Calculations on Ge on Zn's site in ZnInGaO4 [R3m] (ordered model, charge +2, no free-carrier scattering, 1e20 defects/cm³, averaged over directions) with HSE06 (partly with r²SCAN force constants) + T-matrix and Boltzmann transport (remark: the same calculation in r2SCAN missed its lab check on dopants that give free carriers; the real, disordered material conducts heat much less well) yield a κL (300 K, defect mass perturbation only) of 25.3 W/(m K).
With HSE06 (partly with r²SCAN force constants) + T-matrix and Boltzmann transport, we obtain for a substitutional I impurity at the P site (I_P) in zinc-blende InP [F-43m, no. 216] (defects of charge +2, ignoring scattering from mobile carriers) (remark: the same calculation in r2SCAN missed its lab check on dopants that give free carriers; the defect's scattering is probably a little low) a lattice thermal conductivity at 300 K for a defect concentration of 1 × 10¹⁷ cm⁻³ of 70.6 W/(m K), a lattice thermal conductivity κL (300 K, 1e18 defects/cm³) of 62.9 W/(m K), a lattice thermal conductivity (LTC) with 1 × 10^19 defects/cm^3 at T = 300 K of 40.9 W/(m K), a lattice contribution to the thermal conductivity at 300 K with 1 × 10²⁰ defects per cm³ of 19.9 W/(m K) and a lattice thermal conductivity at 300 K for a defect concentration of 1 × 10²¹ cm⁻³ of 8.68 W/(m K).